Simulation summary

Formula; Case; Method; Remark; Result
α-cristobalite SiO₂(101) with 4.9 single Si-OH groups per nm²; "reaction O-WF5* + H2 → O-WHF4* + HF (co-reactant's ligand exchange; following O-H* + WF6 → O-WF5* + HF; the grafted W is bonded to one O of the surface), 1.63 nm² simulation cell"; transition-state theory on r2SCAN+rVV10; this method missed its lab check on barriers; "log10 of the rate of crossing the barrier in s⁻¹ (from the gas at 1 Torr, per free site, 100 °C) -19.2; log10 of the rate of crossing the barrier in s⁻¹ (from the gas at 1 Torr, per free site, 200 °C) -14.4; log10 of the rate of crossing the barrier in s⁻¹ (from the gas at 1 Torr, per free site, 300 °C) -11.3; log10 of the rate of crossing the barrier in s⁻¹ (from the gas at 1 Torr, per free site, 400 °C) -9.1"
Si(110), with one H on each top Si atom; etch step (*Si)(*SiH)2SiI + I(g) → (*SiH)2SiI2 + *Si• (I• breaking the Si-Si back bond), 1.25 nm² cell; transition-state theory on HSE06-D3(BJ)//r2SCAN+rVV10; "this method missed its lab check on barriers; semilocal DFT tends to lower or remove radicals' barriers; without the halogen atom's spin-orbit coupling"; "log10 of the rate of crossing the barrier in s⁻¹ (from the gas at 1 Torr, per free site, 250 °C) 2.4; log10 of the rate of crossing the barrier in s⁻¹ (from the gas at 1 Torr, per free site, 600 °C) 3.2"